According to DFT-PBEsol, Sn$_{2}$PbBaO$_{6}$ [P4/mmm] has a calculated band gap of 1.13 eV.

According to DFT-HSE06, Rb5Au3O2 [Pbam] has a calculated band gap of 1.81 eV.

At the DFT-HSE06 level, Sn$_{4}$Fe(101) surface [P4/mcc] (4.2 Å thin film) shows a calculated band gap of 0.00 eV.

According to DFT-HSE06, ilmenite-type sodium manganese trichloride(10-11) surface (10.8 Å thin film) has a calculated band gap of 4.88 eV.

According to DFT-HSE06, Ni$_{5}$Ta [Cmmm] has a calculated band gap of 0.00 eV.

According to optB88-vdW, Au$_{3}$PtLa [Imm2] has a calculated band gap of 0.00 eV.

At the DFT-HSE06 level, CuAg$_{5}$(010) surface [Cm] (4.2 Å thin film) shows a calculated band gap of 0.00 eV.

At the DD-r2SCANH level, BiLuO$_{4}$ [I4$_{1}$/a] shows a calculated band gap of 2.90 eV.

According to DFT-r2SCAN, the (11-20) surface plane of hexagonal cesium trichlorovanadate(II) (7.2 Å thin film) (remark: not the ground state) has a calculated band gap of 1.61 eV.

According to HSEsol, Ir$_{3}$W [Pm-3m] has a calculated band gap of 0.00 eV.

According to DFT-HSE06, a (110) film of Zn$_{2}$Mg$_{3}$Sr$_{4}$ (~8 Å thick, indexed on the ordered crystal's axes) has a calculated band gap of 0.00 eV.

According to r2SCAN+D3(BJ)-ATM, the (001) surface of IrBiSe [P213] (6.3 Å film) has a calculated band gap of 0.44 eV.